We ran SevenNet-0 (machine-learned potential) on a neutral Ti vacancy (5-fold site) in Ba1 O6 Ti4 (#123) (33-atom supercell, elemental reference states) and found that its defect formation enthalpy ΔH<sub>f</sub> is 3.06 eV.
We ran optB88-vdW on Cl substituting for S (site 1 of 2) in arsenic(II) sulfide (#19) (1-in-16 replacement) (remark: doubtful: it includes the strain energy of another functional's geometry) and found that its substitution energy E<sub>sub</sub> is -0.18 eV.